Computed values

## Sc₄PN₃ [Pm3̄m, No. 221]
DFT-r2SCAN results
Voigt–Reuss–Hill shear modulus: 124.5 GPa
Hill Young's modulus EH: 296.6 GPa
Poisson's ratio (Hill): 0.192
vL (polycrystal): 9.128 km s⁻¹
transverse wave speed cT in a polycrystalline solid: 5.638 km s⁻¹
elastic-constant Debye temperature TD: 779.4 K

## AgCuIn₂Te₄ [I4̄2m, No. 121]
DFT-PBEsol results
Voigt–Reuss–Hill shear modulus: 17.05 GPa
Hill Young's modulus EH: 45.71 GPa
C11: 61.83 GPa
C12: 40.80 GPa
C13: 40.75 GPa
C33: 61.35 GPa

## AgCu₄Al₂ [I4/mmm, No. 139]
PET-OMat-S (machine-learned potential) results
Voigt–Reuss–Hill shear modulus: 37.13 GPa
Hill Young's modulus EH: 100.8 GPa
C11: 129.5 GPa
C12: 116.0 GPa
C13: 107.1 GPa
C33: 142.4 GPa

## Fe2CoPt3 [Cmmm]
SevenNet-0 (machine-learned potential) results
Voigt–Reuss–Hill shear modulus: 68.68 GPa
Hill Young's modulus EH: 187.3 GPa
Poisson's ratio (Hill): 0.364
vL (polycrystal): 4.538 km s⁻¹
transverse wave speed cT in a polycrystalline solid: 2.100 km s⁻¹
elastic-constant Debye temperature TD: 296.3 K

## Cr₇NiMo₈B₈ [Cm, No. 8]
PET-OMat-S (machine-learned potential) results
Voigt–Reuss–Hill shear modulus: 147.0 GPa
Hill Young's modulus EH: 373.2 GPa
highest Gamma-point phonon wavenumber of the calculated cell: 582.1 cm-1
enthalpy of mixing ΔH_mix from the P4/nbm end members CrMoB and NiMoB: 14.78 meV per atom
Poisson's ratio (Hill): 0.269
vL (polycrystal): 7.556 km s⁻¹

## SrCaZnN₂ [I4mm, No. 107]
HISS results
Voigt–Reuss–Hill shear modulus: 42.60 GPa
Hill Young's modulus EH: 108.9 GPa
C11: 146.2 GPa
C12: 29.72 GPa
C13: 47.44 GPa
C33: 215.0 GPa

## Y₆CoNiTe₂ [Pm, No. 6]
MACE-MPA-0 (machine-learned potential) results
Voigt–Reuss–Hill shear modulus: 25.03 GPa
Hill Young's modulus EH: 64.82 GPa
highest Gamma-point phonon wavenumber of the calculated cell: 159.7 cm-1
enthalpy of mixing ΔH_mix from the P21/m end members Y₃CoTe and Y₃NiTe: 0.830 meV per atom
Poisson's ratio (Hill): 0.295
vL (polycrystal): 3.869 km s⁻¹

## Y2Ni2O5 [P42/m]
DFT-HSE06 results
Voigt–Reuss–Hill shear modulus: 70.40 GPa
Hill Young's modulus EH: 185.8 GPa
C11: 276.9 GPa
C12: 119.3 GPa
C13: 85.94 GPa
C33: 419.9 GPa